DFT results

| formula | system | method | remark | threshold displacement energy (for any lasting damage) [eV] | threshold displacement energy (for a Frenkel pair, not necessarily of the struck atom) [eV] |
|---|---|---|---|---|---|
| tungsten disulfide | tungsten recoil atom, 2H structure, 6-fold S coordination, 150 atoms per simulation cell, 0 K, r2SCAN+rVV10 lattice, initial velocity ≈3° from [-1010] and 38° from one of the atom's outgoing bond vectors, along a line missing the S 1.9 Å ahead by 1.5 Å | r2SCAN molecular dynamics | not checked against measurements; may be off, as a trajectory didn't conserve energy well | 31.1 | 31.1 |